First-principles data

At the Hartree-Fock level, Ba2CdSe2F2 (P-4m2) (+1.2% shear strain between [100] and [001]) shows a 50th-percentile optical transition energy of 13.72 eV.
At the mBEEF level, tetragonal cadmium diarsenide (CdAs$_2$) (I4$_1$22) shows a 50th-percentile optical transition energy of 3.345 eV.
According to DFT-PBEsol, CaTiP₂O₈ (C2/m, #12) (under biaxial strain of +1.2% in the (100) plane) has a 50th-percentile optical transition energy of 8.064 eV, a strain energy of 1.797 meV/atom and an average in-plane stress (σ$_{xx}$ + σ$_{yy}$)/2 (tensile > 0) of 2.268 GPa.
At the HSE06+BSE level, Yb4Sb2O (I4/mmm) shows a 50th-percentile optical transition energy of 3.456 eV.